DFT-PBEsol predicts that Cu-site Mn (Mn(Cu)) in AgCuAl₆ (Fm3̄m, cubic) (1-in-4 replacement) has a density of states within about 0.4 eV of the Fermi level of 0.403 states/eV per atom, a net spin moment of the cell of 2.495 μB and a largest spin moment on one atom of 2.535 μB.
DFT-r2SCAN predicts that Sc₄RuPd₃ (P4/mmm, tetragonal) has a density of states within about 0.4 eV of the Fermi level of 0.500 states/eV per atom.
revTPSS gives LaTa₂Ir₂ (I4/mmm, tetragonal) a density of states within about 0.4 eV of the Fermi level of 0.610 states/eV per atom.
DFT-HSE06 predicts that La5SnGe2 (Fmmm) has a density of states within about 0.4 eV of the Fermi level of 0.922 states/eV per atom.
DFT-HSE06 gives a neutral Mo-on-Zr antisite (Mo(Zr)) in Ti₂ZrMoC₄ (R3m, rhombohedral) (simulation box of 32 atoms) a density of states within about 0.4 eV of the Fermi level of 0.222 states/eV per atom.
SOGGA11 gives AuGa (Pnma) a density of states within about 0.4 eV of the Fermi level of 0.261 states/eV per atom.
r2SCAN+SOC predicts that Y2ScZr3N6 (C2/m) has a density of states within about 0.4 eV of the Fermi level of 0.248 states/eV per atom.
optB86b-vdW gives Co-site In (In(Co)) in CaF2-type cobalt disilicide (1-in-16 replacement) a density of states within about 0.4 eV of the Fermi level of 0.319 states/eV per atom.
HISS gives La₂Ir₂Cu (C2/m, monoclinic) a density of states within about 0.4 eV of the Fermi level of 0.428 states/eV per atom.
HSEsol gives Al-site Ga (Ga(Al)) (site 2 of 2) in TiNb₂Ru₆Al₃ (C2/m, monoclinic) (1-in-6 replacement) a density of states within about 0.4 eV of the Fermi level of 0.350 states/eV per atom.
mBEEF gives a neutral In-on-La antisite (In(La)) (next to 2 In and 10 La) in La₇In (Fm3̄m, cubic) (simulation box of 32 atoms) a density of states within about 0.4 eV of the Fermi level of 1.393 states/eV per atom.
HISS predicts that a neutral Si interstitial in Zr2PdSi2 (P4/mbm) (40-atom cell) has a density of states within about 0.4 eV of the Fermi level of 0.235 states/eV per atom.
r2SCAN+rVV10 predicts that MnFe₉CoPt (P4mm, tetragonal) has a density of states within about 0.4 eV of the Fermi level of 0.585 states/eV per atom, a spin polarisation near the Fermi level of -52.80 % and a largest spin moment on one atom of 3.343 μB.
DFT-r2SCAN predicts that W₂CoNi₄Cu (P4/mmm, tetragonal) has a density of states within about 0.4 eV of the Fermi level of 1.527 states/eV per atom.
DFT-r2SCAN predicts that Sc2InN (Cmcm) has a density of states within about 0.4 eV of the Fermi level of 0.525 states/eV per atom.
HSE12 predicts that Nb-site W (W(Nb)) (next to 4 Mo and 4 Rh) in Nb₄Mo₃Rh (Pmmm, orthorhombic) (1-in-16 replacement) has a density of states within about 0.4 eV of the Fermi level of 0.422 states/eV per atom.
r2SCAN+SOC predicts that a neutral N interstitial defect (Nᵢ) in Hf₃Rh₂NiGa₂Al (Cm, monoclinic) (simulation box of 27 atoms) has a density of states within about 0.4 eV of the Fermi level of 0.447 states/eV per atom.
DFT-PBEsol gives a neutral Mg-on-Y antisite in D019 Mg3Y (P63/mmc) (24-atom cell) a density of states within about 0.4 eV of the Fermi level of 0.725 states/eV per atom.
rev-vdW-DF2 gives S-site Cl (Cl(S)) (site 4 of 4) in Pt₅S₄Se₃Te₃ (P1, triclinic) (1-in-8 replacement) a density of states within about 0.4 eV of the Fermi level of 0.295 states/eV per atom.
optB86b-vdW gives a neutral vacant Ir site (Va(Ir)) in IrGe₄ (C2/c, monoclinic) (simulation box of 30 atoms) (remark: doubtful: the cells may differ in a second way, such as a distortion that only some of them made, so their differences needn't come from the stated change) a density of states within about 0.4 eV of the Fermi level of 0.312 states/eV per atom.
DFT-r2SCAN predicts that a neutral vacant La site (Va(La)) in La₂PdNi₃As₄ (P4̄m2, tetragonal) (simulation box of 30 atoms) has a density of states within about 0.4 eV of the Fermi level of 0.551 states/eV per atom.
N12 predicts that Cs2Zn7CdP2As4 (Fmm2) has a density of states within about 0.4 eV of the Fermi level of 0.100 states/eV per atom and an energy of mixing from CsZn4PAs2 and CsCd4PAs2 in the P4/mmm structure of 12.22 meV/atom.
OFR2 gives a neutral C interstitial defect (Cᵢ) in MgPt₂Ga (P6₃/mmc, hexagonal) (simulation box of 32 atoms) a density of states within about 0.4 eV of the Fermi level of 0.325 states/eV per atom.
DFT-r2SCAN predicts that Sc₇SnGeTe₂ (Cm, monoclinic) has a density of states within about 0.4 eV of the Fermi level of 0.934 states/eV per atom and an energy of mixing from Sc7Ge2Te2 and Sc7Sn2Te2 in the Imm2 structure of 2.823 meV/atom.
DFT-PBEsol predicts that Ti3Nb3Ge2Si (P31m) has a density of states within about 0.4 eV of the Fermi level of 0.789 states/eV per atom.
r2SCAN+rVV10 predicts that a neutral Ag-on-Ga antisite (Ag(Ga)) (5-fold site) in Sr₂AgZn₄Ga₃ (P4̄m2, tetragonal) (simulation box of 30 atoms) has a density of states within about 0.4 eV of the Fermi level of 0.378 states/eV per atom.
DFT-HSE06 gives Sn-site Sb (Sb(Sn)) in Ti₂ZnSn (P4/mmm, tetragonal) (1-in-8 replacement) a density of states within about 0.4 eV of the Fermi level of 0.499 states/eV per atom.
vdW-DF-cx predicts that ZrTa₃Ir₄Si₄ (Pm, monoclinic) has a density of states within about 0.4 eV of the Fermi level of 0.415 states/eV per atom.
GFN1-xTB (tight binding) gives GeSi₈C₃ (Pmm2, orthorhombic) a density of states within about 0.4 eV of the Fermi level of 0.182 states/eV per atom.
OFR2 predicts that N-site C (C(N)) (site 2 of 3) in Hf₃Zr₄N₇ (R3, rhombohedral) (1-in-14 replacement) has a density of states within about 0.4 eV of the Fermi level of 0.324 states/eV per atom.
DFT-PBEsol gives Sn₃Pb (I4̄2d, tetragonal) a density of states within about 0.4 eV of the Fermi level of 0.512 states/eV per atom, a highest zone-centre vibration of the computed cell of 137.5 cm⁻¹ and an energy of mixing from Sn and Pb in the I41/amd structure of 8.008 meV/atom.
DFT-PBEsol gives HfIrCoIn (F-43m) a density of states within about 0.4 eV of the Fermi level of 0.467 states/eV per atom, a spin polarisation near the Fermi level of 22.72 % and a largest spin moment on one atom of 0.966 μB.